Within rev-vdW-DF2, N_Co in CoSi(100) (Co/Si-terminated, site depth 3.0 Å) (N shifts off the site during geometry optimization) (remark: this method missed its lab check on pure metals) is found to have an energy of segregation from the corresponding site 4.3 Å deep to this site (negative if favorable) of -0.47 eV.
Substitutional W on the Ru site at the (111) intrinsic stacking fault in cubic Ru (space group Fm-3m) was studied in PBEsol on rescaled r2SCAN geometries (VASP) (remark: not checked against measurements), where its segregation energy at the site closest to the fault plane (negative = bound) equals 0.046 eV and its minimum segregation energy among sites near the fault, negative if attractive equals -0.012 eV.
Within PBEsol on r2SCAN geometries, Zn_Al at the inversion domain boundary with the IDB* structure on the (10-10) plane in hexagonal AlN (space group P6$_{3}$mc) (charge state -1) (remark: not checked against measurements) is found to have a segregation energy at the site closest to the fault plane (negative = bound) of -0.049 eV.
Interstitial Na at the (3,1) single Shockley stacking fault on the (0001) plane of hexagonal CSi (space group P6$_{3}$mc) (4H, Zhdanov sequence towards the Si face, q = +1) was studied in HSE06 on r2SCAN geometries (VASP) (remark: not checked against measurements; uncertain by about 0.005 eV from the potential step across the fault), where its ΔE$_{seg}$ (most stable site in or adjacent to the polar fault vs. the side where the guest is lower in energy, < 0 if bound) equals 0.007 eV.
Zn on W's site at the top of the slip by 1/2[1-11] on (110) in W (space group Im-3m) was studied in PBEsol on r2SCAN geometries (remark: not checked against measurements; the reference site may not be converged), where its segregation energy at the site closest to the fault plane (negative = bound) equals -0.709 eV.
Substitutional W on the Mo site at the maximum of the generalized stacking fault energy (GSFE) curve for 1/2[1-11] slip on the (110) plane in cubic Mo (space group Im-3m) was studied in PBEsol on r2SCAN geometries (remark: not checked against measurements), where its segregation energy at the site closest to the fault plane (negative = bound) equals 0.044 eV and its minimum segregation energy among sites near the fault, negative if attractive equals 0.003 eV.
The P vacancy at the (111) coherent twin boundary in cubic InP (space group F-43m) (twinned by rotation, not reflection, net charge +1) was studied in HSE06 on r2SCAN geometries (VASP) (remark: not checked against measurements; uncertain by about 0.005 eV from the potential step across the fault), where its dopant segregation energy at the site closest to the fault plane, taken from the side of the polar fault with the lower dopant energy, negative values meaning segregation is favored equals -0.020 eV.
Within r2SCAN, Al_Ni at the (110) APB in cubic AlNi (space group Pm-3m) (R = 1/2[1-11], after in-plane sliding away from the ideal structure) (remark: not checked against measurements) is found to have a segregation energy at the site closest to the fault plane (negative = bound) of -0.556 eV.